Simulation summary

AgInCu (I4mm, tetragonal), fixed CuInSn cell; rev-vdW-DF2; mean nearest-neighbour distance: 2.844 Å; average Ag-site bond length (13 nearest neighbors): 3.180 Å
PtWTe4 (P-3m1, trigonal), fixed CrPtTe4 cell; GGA-PBEsol; mean nearest-neighbour distance: 2.715 Å; average W-site bond length (6 nearest neighbors): 2.767 Å
Ga4AsSb3 (Amm2), on the lattice of In4AsSb3; r²SCAN; mean nearest-neighbour distance: 2.736 Å; average Ga-site bond length (4 nearest neighbors): 2.793 Å
ZnGaAlO4 (Imma), +1% biaxial strain in the (001) plane, other dimensions held; GGA-PBEsol; mean nearest-neighbour distance: 1.948 Å; smallest first-neighbour distance of gallium: 1.996 Å; largest Ga–ligand distance in the first coordination shell: 2.006 Å
ordered Mg0.5Zn0.5SiN2 (Pc, monoclinic), +3.6% shear deformation between [010] and [001]; GGA-PBE; mean nearest-neighbour distance: 1.831 Å; smallest first-neighbour distance of magnesium: 2.068 Å; largest Mg–ligand distance in the first coordination shell: 2.130 Å
ordered Y3Sc0.5In0.5N4 (C2/m, monoclinic), ε = +4.5% along [100], all other strain components zero; r²SCAN; mean nearest-neighbour distance: 2.422 Å; smallest first-neighbour distance of yttrium: 2.406 Å; largest Y–ligand distance in the first coordination shell: 2.494 Å
ordered Hf0.5Zr0.5Se1.25Te0.75 (Pm, monoclinic), +2.4% biaxial (100) strain at constant perpendicular cell length; PBE+D3(BJ); mean nearest-neighbour distance: 2.729 Å; smallest first-neighbour distance of zirconium: 2.677 Å; largest Zr–ligand distance in the first coordination shell: 2.927 Å
AlP, 2D form; GGA-PBE; mean nearest-neighbour distance: 2.274 Å; vertical height h between the lowest and highest atoms: 0.000 Å; lattice parameter a: 3.938 Å; average P-site bond length (3 nearest neighbors): 2.274 Å
ordered Cd0.25Mg0.25Zn0.5Se (P-42m, tetragonal), +2.4% biaxial (110) strain at constant perpendicular cell length; GGA-PBE; mean nearest-neighbour distance: 2.570 Å; smallest first-neighbour distance of cadmium: 2.697 Å; largest Cd–ligand distance in the first coordination shell: 2.709 Å
Zr2PbBaO6 (Pmm2, orthorhombic); DFT-LDA (remark: doubtful); mean nearest-neighbour distance: 2.170 Å
ordered Al1.5Ga1.5N2As (P3m1, trigonal), +2.4% biaxial (0001) strain at constant perpendicular cell length; GGA-PBEsol; mean nearest-neighbour distance: 2.015 Å; smallest first-neighbour distance of arsenic: 2.339 Å; largest As–ligand distance in the first coordination shell: 2.512 Å
WMoO6 (Amm2), +1.12% shear strain between [010] and [001]; GGA-PBE; mean nearest-neighbour distance: 1.786 Å; smallest first-neighbour distance of oxygen: 1.724 Å; largest O–ligand distance in the first coordination shell: 1.902 Å
SrZrTe6, sheet, +3.6% biaxial strain in its plane; GGA-PBEsol; mean nearest-neighbour distance: 3.104 Å; vertical height h between the lowest and highest atoms: 8.944 Å; smallest first-neighbour distance of zirconium: 2.927 Å; largest Zr–ligand distance in the first coordination shell: 3.270 Å
Ti2SiGe (C2/m), +5.4% shear strain between [001] and [010]; r²SCAN; mean nearest-neighbour distance: 2.578 Å; smallest first-neighbour distance of silicon: 2.578 Å; largest Si–ligand distance in the first coordination shell: 2.968 Å
ferroelectric LiTaO3 (R3c), +2% uniaxial strain along [11-20], other dimensions held; GGA-PBEsol; mean nearest-neighbour distance: 1.952 Å; smallest first-neighbour distance of oxygen: 1.920 Å; largest O–ligand distance in the first coordination shell: 2.317 Å
ScInSTe2, 2D form, under an in-plane biaxial strain of -2%; GGA-PBEsol; mean nearest-neighbour distance: 2.719 Å; vertical height h between the lowest and highest atoms: 6.634 Å; smallest first-neighbour distance of tellurium: 2.792 Å; largest Te–ligand distance in the first coordination shell: 3.060 Å